Calculated properties

shorted capacitor of tetragonal (P4mm) BaTiO3 (001) between Ru(0001) electrodes, 11 cation planes thick, ending in TiO2, hcp Ru strained to fit the film, abrupt single-domain model, at the interface that the polarization points away from by r2SCAN+rVV10 (remark: not checked against measurements) => areal density of Ba(film)–Ru(electrode) contacts 3.2 per nm², smallest interatomic separation between film-side Ba and electrode-side Ru 4.27 Å, mean contact distance between the film's barium and the electrode's ruthenium atoms 4.29 Å